Task: estimate the DFT (PBEsol) result for a (100) film of SrTiN2 (about 10 Å thick).
Answer: VBM depth below vacuum 3.45 eV